r2SCAN gives Ti10Sn6B (space group P-31m) a nearest neighbours (Ti–B) of 2.28 Å, a nearest neighbours (Ti–Ti) of 2.73 Å and a nearest neighbours (Ti–Sn) of 2.77 Å.
r2SCAN predicts that Co₆Mn₆Y (space group Immm) has a nearest neighbours (Co–Co) of 2.38 Å, a nearest neighbours (Mn–Co) of 2.50 Å, a nearest neighbours (Mn–Mn) of 2.55 Å and a nearest neighbours (Y–Mn) of 2.95 Å.
r2SCAN predicts that Zr4Ga5Al (space group P4/m) has a nearest neighbours (Ga–Ga) of 2.72 Å, a nearest neighbours (Zr–Ga) of 2.74 Å and a nearest neighbours (Ga–Al) of 2.86 Å.
r2SCAN predicts that Ga₂Ni₄ZrHf (space group P6̄m2) has a nearest neighbours (Ni–Ga) of 2.43 Å, a nearest neighbours (Hf–Ni) of 2.67 Å and a nearest neighbours (Zr–Ni) of 2.69 Å.
r2SCAN predicts that GaIn₂Au₃ (space group C2/c) has a nearest neighbours (Au–Ga) of 2.59 Å and a nearest neighbours (Au–In) of 2.81 Å.
r2SCAN+rVV10 predicts that VCuK₂Te₄ (space group Fddd) has a nearest neighbours (V–Te) of 2.51 Å, a nearest neighbours (Cu–Te) of 2.58 Å and a nearest neighbours (K–Te) of 3.57 Å.
r2SCAN+rVV10 predicts that C14H11F6N2OP (space group P-1) has a nearest neighbours (H–N) of 1.03 Å, a nearest neighbours (C–H) of 1.07 Å, a nearest neighbours (C–O) of 1.23 Å, a nearest neighbours (C–C) of 1.36 Å, a nearest neighbours (C–N) of 1.36 Å and a nearest neighbours (P–F) of 1.61 Å.
r2SCAN predicts that Cu₂MgYGe₂ (space group P3̄m1) has a nearest neighbours (Cu–Ge) of 2.43 Å, a nearest neighbours (Mg–Cu) of 2.73 Å and a nearest neighbours (Y–Ge) of 2.99 Å.
r2SCAN predicts that AgIrBa₅ (space group C2/c) has a nearest neighbours (Ba–Ir) of 3.02 Å and a nearest neighbours (Ba–Ag) of 3.36 Å.
r2SCAN predicts that In₅Au₃Sr₂ (space group Cmc2₁) has a nearest neighbours (Au–In) of 2.80 Å and a nearest neighbours (Sr–Au) of 3.15 Å.
r2SCAN gives LaAsP (space group P2₁/c) a nearest neighbours (As–P) of 2.34 Å and a nearest neighbours (La–P) of 3.01 Å.
r2SCAN predicts that InNi₂Er₂ (space group Cmmm) has a nearest neighbours (Ni–Ni) of 2.40 Å, a nearest neighbours (Er–Ni) of 2.77 Å and a nearest neighbours (Ni–In) of 2.81 Å.